DFT results

trigonal cesium antimony bromide, germanium dopant on an antimony site (GeSb), 1 in 4 by r2SCAN (remark: doubtful: the moment doesn't fit the electron count, so bands are partly filled on this k-mesh) -> net spin moment of the cell 0.556 μB, largest spin moment on one atom 0.090 μB